With a collision-limit estimate on ωB97M-V//PBE0-D3(BJ), we obtain for the gas-phase reaction MgCp(OMe) → MgCp + OMe (remark: not checked against measurements) a log10 of an upper bound on the high-pressure rate constant in s⁻¹ at 200 °C of -25.6, a log10 of an upper bound on the high-pressure rate constant in s⁻¹ at 300 °C of -17.9 and a log10 of an upper bound on the high-pressure rate constant in s⁻¹ at 400 °C of -12.5. Calculations on the gas-phase reaction AlEt3 → AlEt2 + Et with a collision-limit estimate on PBE0-D3(BJ) (remark: not checked against measurements) yield a log10 of an upper bound on the high-pressure rate constant in s⁻¹ at 200 °C of -13.5, a log10 of an upper bound on the high-pressure rate constant in s⁻¹ at 300 °C of -7.7 and a log10 of an upper bound on the high-pressure rate constant in s⁻¹ at 400 °C of -3.6. Calculations on the gas-phase reaction TeH(SiMe3) → TeH + SiMe3 with a collision-limit estimate on PBE0-D3(BJ) (remark: not checked against measurements; spin-orbit coupling is treated only roughly) yield a log10 of an upper bound on the high-pressure rate constant in s⁻¹ at 200 °C of -13.7, a log10 of an upper bound on the high-pressure rate constant in s⁻¹ at 300 °C of -8.4 and a log10 of an upper bound on the high-pressure rate constant in s⁻¹ at 400 °C of -4.6. With a collision-limit estimate on PBE0-D3(BJ), we obtain for the gas-phase reaction Sn(C5Me5)2 → Sn(C5Me5) + C5Me5 (remark: not checked against measurements) a log10 of an upper bound on the high-pressure rate constant in s⁻¹ at 200 °C of -4.6, a log10 of an upper bound on the high-pressure rate constant in s⁻¹ at 300 °C of -0.1 and a log10 of an upper bound on the high-pressure rate constant in s⁻¹ at 400 °C of 3.0. Calculations on the gas-phase reaction Ru(CO)3 → Ru(CO)2 + CO with a collision-limit estimate on ωB97M(2)//PBE0-D3(BJ) (remark: not checked against measurements; a ground state's spin is unsure) yield a log10 of an upper bound on the high-pressure rate constant in s⁻¹ at 200 °C of -0.4, a log10 of an upper bound on the high-pressure rate constant in s⁻¹ at 300 °C of 2.7 and a log10 of an upper bound on the high-pressure rate constant in s⁻¹ at 400 °C of 4.9. Calculations on the gas-phase reaction AlH2(NEt2) → AlH2 + NEt2 with a collision-limit estimate on r2SCAN-D4//PBE0-D3(BJ) (remark: not checked against measurements) yield a log10 of an upper bound on the high-pressure rate constant in s⁻¹ at 200 °C of -21.1, a log10 of an upper bound on the high-pressure rate constant in s⁻¹ at 300 °C of -14.1 and a log10 of an upper bound on the high-pressure rate constant in s⁻¹ at 400 °C of -9.3. With a collision-limit estimate on ωB97M-V//PBE0-D3(BJ), we obtain for the gas-phase reaction YCl3(thf) → YCl3 + THF (thf: tetrahydrofuran) (remark: not checked against measurements) a log10 of an upper bound on the high-pressure rate constant in s⁻¹ at 200 °C of 0.8, a log10 of an upper bound on the high-pressure rate constant in s⁻¹ at 300 °C of 3.7 and a log10 of an upper bound on the high-pressure rate constant in s⁻¹ at 400 °C of 5.8. With a collision-limit estimate on ωB97M(2)//PBE0-D3(BJ), we obtain for the gas-phase reaction ZrF4(NMe3) → ZrF4 + NMe3 (remark: not checked against measurements) a log10 of an upper bound on the high-pressure rate constant in s⁻¹ at 200 °C of 5.8, a log10 of an upper bound on the high-pressure rate constant in s⁻¹ at 300 °C of 8.0 and a log10 of an upper bound on the high-pressure rate constant in s⁻¹ at 400 °C of 9.5.